DFT results

HSEsol predicts that HfIn₂Pt₂ in C2/m, #12 has a calculated energy band gap of 0.0 eV.
WC gives ordered InAs₀.₄Sb₀.₆ in R3m, #160 a heat of formation of -0.1 eV per atom.
r2SCAN gives BaSrAsI in R3m, #160 (-0.8% biaxial strain in the (11-20) plane) a calculated Eg (direct) of 1.677 eV.
HSE12s gives ordered Nb₄Mo₀.₅W₀.₅ in P1̄, #2 an average volume per atom of 17 A^3/atom.
vdW-DF-cx predicts that SrMg₂F₆ in P3̄1m, #162 has a bulk elastic modulus of 70 GPa.
r2SCAN predicts that Zr₂MoRu in Fm3̄m, #225 has an average volume per atom of 18 A^3/atom.
r2SCAN+D3(BJ) gives InSe in C2/m, #12 (-3% uniaxial strain along [001]) (remark: doubtful: it relaxed to a cell whose proportions differ from the given one's by over 8%; without LO-TO splitting) a highest-frequency Γ mode without LO–TO splitting of 220 cm-1. Experimentally, unstrained InSe (γ (3R), R3m) has a highest zone-centre phonon of 225 cm⁻¹ (single crystal, A1 nonpolar mode, Raman scattering).
PBEsol on HSE06 bands with spin–orbit coupling gives CsBe₄P₃ in P4/mmm, #123 a mean mobility of electrons over crystal directions at room temperature of 157.1 cm²/(V s), an ab-plane electron mobility μe at room temperature of 185.8 cm²/(V s), a μe,∥c (300 K) of 99.51 cm²/(V s), a 300 K hole mobility μp, avg. over crystal directions of 64.53 cm²/(V s), a μh,ab (300 K) of 87.80 cm²/(V s) and a c-axis μp at room temperature of 17.98 cm²/(V s).
PET-OMat-S (machine-learned potential) predicts that cubic perovskite KTaO₃ (+1% uniaxial strain along [110]) has a strain energy of 1.104 meV atom⁻¹ and a longitudinal stress in uniaxial tension (+) or compression (−) of 2.698 GPa.
evGW0@r2SCAN gives anti-Ruddlesden-Popper Ca₄Sb₂O in I4/mmm, #139 a calculated Eg (direct) of 2.497 eV.
HSE06 predicts that VAu₅ in P2/m, #10 (-0.75% biaxial strain in the (001) plane) has a calculated energy band gap of 0.0 eV.
DD-r2SCANH gives Sr₄CaCdO₆ in C2/m, #12 a calculated energy band gap of 5.5 eV.
HSE06 predicts that LaRu2Si2N in I4/mmm has a DOS within ~0.2 eV of EF of 0.132 states/eV per atom, a Hill shear modulus of 69.16 GPa, a Young's modulus (Voigt–Reuss–Hill average) of 184.9 GPa, a C11 of 271.1 GPa, a C12 of 128.7 GPa and a C13 of 158.0 GPa.
PBEsol gives ordered Mg₀.₄Zn₀.₆S₀.₂Se₀.₈ in R3m, #160 a static dielectric constant ε0 of 9.
PBEsol+D3(BJ) gives Li3AgCl4 in I-42m a calculated Eg (direct) of 3.480 eV.
MACE-MPA-0 (machine-learned potential) gives SrZn₂Al₂ in P4/mmm, #123 (remark: without LO-TO splitting) a highest-frequency Γ mode without LO–TO splitting of 232 cm-1.